gaseous [GaH2(NEt2)]2 / PBE0-D3(BJ) / distance from the central Ga to the ligand H atom: 1.557 Å / distance from the central Ga to the ligand N atom: 2.017 Å / q_IAO of the central Ga: 0.49 e / q_Bader(Ga), central atom: 1.35 e / separation of the two central atoms: 2.879 Å
gaseous GaH3(C2H4), name: (ethylene)trihydridogallium / ωB97X-D3(BJ) / distance between the central Ga atom and a coordinating H atom: 1.570 Å / distance between the central Ga atom and a coordinating C atom: 2.607 Å / smallest C2H4-Ga-H angle: 95 degrees / largest C2H4-Ga-H angle: 96 degrees / minimum H-Ga-H angle: 118 deg / largest angle subtended at Ga by two H atoms: 119 deg
gaseous [GaH2I]2 / PBE0-D3(BJ) / distance from the central Ga to the ligand H atom: 1.537 Å / distance from the central Ga to the ligand I atom: 2.709 Å / q_IAO of the central Ga: 0.31 e / q_Bader(Ga), central atom: 1.15 e / separation of the two central atoms: 3.491 Å
gaseous GaH2(OMe)⁺, doublet, cation of: dihydrido(methoxo)gallium / ωB97X-D3(BJ) / distance between the central Ga atom and a coordinating H atom: 1.529 Å / Ga–O distance: 1.988 Å / H–Ga–H angle: 153 deg / θ(H–Ga–O): 103 deg
gaseous GaHMeCl⁻, doublet, anion of: chlorohydrido(methyl)gallium / ωB97X-D3(BJ) / distance between the central Ga atom and a coordinating H atom: 1.620 Å / Ga–C distance: 2.023 Å / Ga–Cl distance: 2.321 Å / θ(C–Ga–Cl): 104 deg / θ(C–Ga–H): 114 deg / θ(Cl–Ga–H): 105 deg
gaseous GaH(OH)2, name: hydridodihydroxogallium / ωB97X-D3(BJ) / distance between the central Ga atom and a coordinating H atom: 1.544 Å / distance between the central Ga atom and a coordinating O atom: 1.788 Å / smallest H–Ga–O valence angle: 122 deg / ∠(H–Ga–O)_max: 126 deg / O–Ga–O angle: 113 deg
gaseous [GaH2(SH)]2 / PBE0-D3(BJ) / distance from the central Ga to the ligand H atom: 1.544 Å / distance from the central Ga to the ligand S atom: 2.399 Å / q_IAO of the central Ga: 0.37 e / q_Bader(Ga), central atom: 1.22 e / separation of the two central atoms: 3.214 Å